First-principles data

a near-interface V_Si for SiO2 on polar-face 4H-SiC (model 3) (in 4H-SiC, 5.8 Å from interface 1 on the Si face (0001) facing SiO2, bonded to 4 C) was studied in hybrid DFT (HSE06) (remark: one site in one model; this method missed its lab check), where its C-13 isotropic hyperfine constant (A_iso) on the maximum-spin atom, charge state -3 equals 154.0 MHz.